Calculated properties

At the LAK + Boltzmann transport with a constant relaxation time level, ThCr2Si2-type Ru<sub>2</sub>BaAs<sub>2</sub> (r²SCAN geometry) (remark: the same calculation in r2SCAN missed its lab check on Hall coefficients for a constant mean free path) shows an ordinary Hall coefficient R<sub>0</sub> at 295 K in a weak field parallel to a (negative for electron-like carriers) of 5.39 ×10⁻¹⁰ m³/C, an ordinary Hall resistivity per unit field ρ<sub>H</sub>/B at 295 K for weak B along c (negative for electron-like conduction) of -8.31 ×10⁻¹⁰ m³/C and an ordinary R<sub>H</sub> at 295 K (low-field limit, directional average, negative if electron-like) of 0.823 ×10⁻¹⁰ m³/C.